Computed values

Compound  Symmetry  Case  Theory  Remark  Energy of formation [eV/atom]  experiment
Sb3AsS6  Pmc2_1  freestanding sheet, 1 layer  rVV10  -  -0.22  -
Sr2UAg2S5  C2/m  -  DFT (r2SCAN)  doubtful: it includes the strain energy of another functional's geometry  -1.58  -
Ni-Pd-Au-Zn compound Ni2PdAu3Zn6  I4mm  -  DFT (LDA)  doubtful: it includes the strain energy of another functional's geometry  -0.28  -
Fe-Pd-Ni compound FePdNi4  C2/m  -  DFT (PBEsol)  -  -0.03  -
LaRh2P2 (lanthanum rhodium phosphide)  I4/mmm  -  r2SCAN+SOC  doubtful: it includes the strain energy of another functional's geometry  -1.23  -
SrSn2Se3 (strontium tin selenide)  P-3m1  -  DFT (r2SCAN)  doubtful: it includes the strain energy of another functional's geometry  -1.01  -
Sc-Zr-Ru compound Sc5ZrRu6  Immm  -  hybrid DFT (HSE06)  doubtful: it includes the strain energy of another functional's geometry  -0.76  -
Hf3ZrCo4Ni4Zn4  P-43m  -  hybrid DFT (HSE06)  doubtful: it includes the strain energy of another functional's geometry  -0.19  -
Ti2MoGe2  P4/mbm  -  SevenNet-0 (machine-learned potential)  -  -0.66  -
Y4As2SbBi  P2/m  -  BEEF-vdW  doubtful: it includes the strain energy of another functional's geometry  -1.24  -
Zn3SnSe4  I-42m  -  DFT (PBEsol)  -  -0.46  -
keatite (silica)  -  -  SCAN  doubtful: it includes the strain energy of another functional's geometry  -3.08  SiO2 (alpha, P3121): formation enthalpy = -910.94 kJ/mol (298 K)
Hf3Ni2Si4 (hafnium nickel silicide)  C2/m  -  DFT (PBEsol)  -  -0.85  -
Pt8CuAg3  P-4m2  -  MACE-MPA-0 (machine-learned potential)  -  0.08  -
InGaO3 (indium gallium oxide)  Cmc2_1  -  r2SCAN+D3(BJ)  -  -1.94  -
LaYInGa  P4mm  -  hybrid DFT (HSE06)  doubtful: it includes the strain energy of another functional's geometry  -0.63  -
Co-Pd compound CoPd5  Cmmm  -  PET-OMat-S (machine-learned potential)  -  0.01  -
Ru-Fe-Al compound RuFeAl2  Fm-3m  -  DFT (r2SCAN)  doubtful: it includes the strain energy of another functional's geometry  -0.44  -
Mg-La-Zn-In compound MgLaZnIn2  I-4m2  -  DFT (PBEsol)  -  -0.35  -
Sb2Te3 (antimony telluride)  P-3m1  -  PET-OMAD-S+D3(BJ) (machine-learned potential)  -  -0.10  Sb2Te3 (rhombohedral, R-3m): formation enthalpy = -56.5 kJ/mol (298 K)
Cu2ZnGeTe3Se  Cm  -  DFT (PBEsol)  -  -0.19  -
FeCuO  P4/nmm  sheet, 1 layer  hybrid DFT (HSE06)  not the ground state; doubtful: it includes the strain energy of another functional's geometry  -0.64  -
La3Sb (lanthanum antimonide)  Pm-3m  -  r2SCAN+SOC  doubtful: it includes the strain energy of another functional's geometry  -0.73  -
Hg4Zn4SeSTe6  P1  -  PET-OMat-S+D3(BJ) (machine-learned potential)  -  -0.26  -
IrNi3Se8 (iridium nickel selenide)  P-3m1  -  MS-PBEl  doubtful: it includes the strain energy of another functional's geometry  -0.23  -
La-Ru-Cu compound La4RuCu3  Pmm2  -  DFT (PBEsol)  -  -0.14  -
Sc-Ru-Al compound Sc3Ru2Al  P4/mmm  -  DFT (r2SCAN)  -  -0.64  -
Ag2SnTiS4 (silver tin titanium sulfide)  Pmn2_1  -  DFT (LDA)  doubtful: it includes the strain energy of another functional's geometry  -0.59  -
Ba2VN3 (barium vanadium nitride)  Cmce  -  DFT (PBEsol)  -  -1.18  -
YNiF5  C2/c  -  DFT (r2SCAN)  not the ground state  -3.46  -
Sr3As2 (strontium arsenide)  P-3m1  -  PET-OMat-S (machine-learned potential)  doubtful: it relaxed to a cell whose proportions differ from the given one's by over 8%  -1.09  Sr3As2 (phase not stated): formation enthalpy = -147.3 kcal/mol (298 K)
AlGaTe5 (aluminum gallium telluride)  I-4  -  PBEsol+D3(BJ)  -  -0.23  -